monoclinic HfO2 (P21/c), N on O's site, on the O site with 4 Hf neighbours at a mean 2.20 Å, net spin 1 μB at charge 0 and 0 μB at charge -1, in a metastable form at charge 0 / r2SCAN meta-GGA (remark: one charge is never the lowest (negative U); such energies were too low in their lab check) / E$_{em}$ for electron capture at q = 0 (vertical, if radiative): 2.64 eV